DFT results

## clean (110) facet of W, reaction Ta(NMe2)5 → Ta(NMe2)4* + NMe2* (Ta(NMe2)5 = pentakis(dimethylamido)tantalum) at a full inhibitor layer of aniline (bound by aniline → C6H6N* + ½ H2; 2.7 per nm²), less one molecule per cell,, 1.48 nm² supercell, gas pressure 10 Pa
transition-state theory on r²SCAN+rVV10 results
remark: not checked against measurements; a product has no bond to the surface, and might desorb; the product can fall back, so it assumes a further step that takes 1 s; with estimated vibrations
log10 of the net rate per site in s⁻¹, ignoring competing reactions (150 °C): -15.8
log10 of the net rate per site in s⁻¹, ignoring competing reactions (250 °C): -16.2
log10 of the net rate per site in s⁻¹, ignoring competing reactions (350 °C): -16.5

## hydroxylated SiO2(101) in the α-cristobalite phase with 4.9 single (Q³) silanol sites per nm², reaction Ru(tmm)(CO)3 → Ru(tmm)(CO)2* + CO (Ru(tmm)(CO)3 = tricarbonyl(trimethylenemethane)ruthenium) at a full inhibitor layer of (dimethylamino)trimethylsilane (bound by SiMe3(NMe2) + H* → SiC3H9* + C2H7N; 2.5 per nm²), less one molecule per cell,, 1.63 nm² surface unit cell
r²SCAN+rVV10 results
Bader charge of the reacting O atom at the transition state: -1.45 e
Bader charge of the reacting Ru atom at the transition state: 0.89 e
Bader charge of the reacting C atom at the transition state: 1.14 e

## Ru(0001) with O adatoms occupying 25% of the hcp hollow sites in a (2×2) array, reaction Ru(EtCp)2 → C14H17Ru* + H* (by C-H scission, with the H going to the surface's O; Ru(EtCp)2 = bis(ethylcyclopentadienyl)ruthenium) at a full inhibitor layer of aniline (bound by aniline → C6H6N* + ½ H2; 4.0 per nm²), less one molecule per cell,, 1.76 nm² surface unit cell
r²SCAN+rVV10 results
remark: not checked against measurements; an unconfirmed saddle
transition-state energy (relative to the separated reactants): 0.23 eV
activation barrier (from the adsorbed state): 1.11 eV
shift of the transition-state energy by the inhibitor (inhibited less uninhibited surface, each at its best site): 1.05 eV

## disordered RuO2/Ru(0001) with 3.8 OH nm⁻², a stand-in for ruthenium's native oxide, reaction [C5H7O2]* + MoCl5 → Cl* + [C5H7O2]MoCl4* at a full inhibitor layer of acetylacetone (enol) (bound by Hacac + OH* → C5H7O2* + H2O; 2.5 per nm²), 1.57 nm² supercell, gas pressure 10 Pa
transition-state theory on rev-vdW-DF2//r²SCAN+rVV10 results
remark: not checked against measurements; from a constrained structure, not a true saddle; its electronic state is in doubt; one patch of a glass that a learned potential made; the top may be a constrained point on the way into the layer; with estimated vibrations
log10 of the rate constant of the reaction from the adsorbed state in s⁻¹ (400 °C): -3.2

## hydroxylated monoclinic HfO2(-111) surface with 2.3 terminal and 2.3 bridging OH groups per nm², reaction O-H* + Hf(NMe2)4 → O-Hf(NMe2)3* + HNMe2 (Hf(NMe2)4 = tetrakis(dimethylamido)hafnium) at a full inhibitor layer of (dimethylamino)trimethylsilane (bound by SiMe3(NMe2) + H* → SiC3H9* + C2H7N; 3.1 per nm²), 1.31 nm² supercell, gas pressure 10 Pa
transition-state theory on HSE06-D3(BJ)//r²SCAN+rVV10 results
remark: not checked against measurements; from a constrained structure, not a true saddle; with estimated vibrations
log10 of the rate constant of the reaction from the adsorbed state in s⁻¹ (250 °C): -37.0

## bare (001) face of TiSi2 in the C54 structure (Strukturbericht notation), reaction C4H9S* → C4H8 + SH* at a full inhibitor layer of butanethiol (bound by BuSH → C4H9S* + H*; 5.1 per nm²), 1.57 nm² surface unit cell
RPBE//r²SCAN+rVV10 results
remark: r2SCAN+rVV10 missed its lab check on layers' densities and losses; the slab has a lower form
activation barrier: 1.70 eV
reaction energy (to the adsorbed products): 0.95 eV
reaction energy (to the separated products): 0.16 eV
desorption energy of the gaseous product: -0.79 eV

## bare (010) surface plane of NiSi (Pnma indexing, shortest cell edge along b), reaction Ru(tmm)(CO)3 → Ru(tmm)(CO)2* + CO* (Ru(tmm)(CO)3 = tricarbonyl(trimethylenemethane)ruthenium) at a full inhibitor layer of aniline (bound by aniline → C6H6N* + H*; 2.7 per nm²), less one molecule per cell,, 1.13 nm² supercell, gas pressure 10 Pa
transition-state theory on rev-vdW-DF2//r²SCAN+rVV10 results
remark: not checked against measurements; from a constrained structure, not a true saddle; the product can fall back, so it assumes a further step that takes 1 s; the slab has a lower form; the top may be a constrained point on the way into the layer; with estimated vibrations
log10 of the net rate per site in s⁻¹, ignoring competing reactions (150 °C): -4.5

## clean WC(0001) (W-terminated), tricarbonyl(trimethylenemethane)ruthenium adsorbed on a full inhibitor layer of (dimethylamino)trimethylsilane (bound by SiMe3(NMe2) → SiC4H12N* + CH3*; 1.1 per nm²), 0.88 nm² surface unit cell
transition-state theory on r²SCAN+rVV10 results
remark: not checked against measurements; with estimated vibrations
Arrhenius activation energy of molecular desorption (250 °C): 3.75 eV
log10 of the prefactor of molecular desorption in s⁻¹ (250 °C): 20.2
log10 of the rate constant of molecular desorption in s⁻¹ (150 °C): -24.5
log10 of the rate constant of molecular desorption in s⁻¹ (250 °C): -15.9
log10 of the rate constant of molecular desorption in s⁻¹ (350 °C): -10.1